At the HSE level, a neutral La vacancy defect (10-fold site) in La$_2$Sn$_5$ (P2/m, no. 10) (28-atom cell, La-rich) (remark: doubtful: it includes the strain energy of another functional's geometry) shows an E$_{form}$ of 3.92 eV. According to WC, MnZn$_2$WO$_6$ (R3, no. 146) (remark: not the ground state) has a max. atomic spin moment m$_s$ of 4.461 μB. According to GGA-PBEsol, CaWO$_4$ (C2/c, no. 15) has a calculated widest DOS gap near the Fermi level E$_F$ of 4.031 eV and a calculated energy gap between occupied and unoccupied states of 4.031 eV. At the DFT-LDA level, a (11$\bar{2}$0) slab of ZnSn$_2$Bi (R3m, no. 160) (4.4 Å film) (remark: doubtful) shows a density of states within about 0.2 eV of the Fermi energy of 0.211 states/eV per atom.